First-principles data

formula & case & functional & remark & (0/-1) charge transition level above the Ge VBM [eV] \\
\hline
Ge dangling bond back-bonded to three Ge atoms near the GeO2/Ge(001) interface & 0.8 Å into the Ge from interface 1 & HISS & one site in one model; the same calculation in HSE06 failed its lab check on Si and SiC & 0.32 \\